Calculated properties

Q: What does DFT (PBE) give for cubic manganese diselenide (MnSe2) (Pa-3)?
A: The magnetic moment is 0.35 μ_B/atom.
Experiment gives MnSe2 (P-3m1) a saturation moment per atom of 1.3 μB (monolayer, film, approximate, MBE-grown on GaSe-seeded GaAs).

Q: What does r2SCAN meta-GGA give for orthorhombic F12Fe3MnRb4 (Cmmm)?
A: The magnetic moment is 0.85 μ_B/atom.

Task: estimate the DFT-LDA result for hexagonal AsBi2In2Ti (P-6m2) (at 1 GPa).
Answer: magnetic moment 0.18 μ_B/atom

Task: estimate the PBE+D3(BJ) result for VSn2S6 (P-3m1) (+2% biaxial strain in the (0001) plane, other dimensions held).
Answer: magnetic moment 0.11 μ_B/atom